Simulation summary

orthorhombic CrV2C2 (space group Cmc21) by SevenNet-l3i5 (machine-learned potential) → E_f -0.42 eV/atom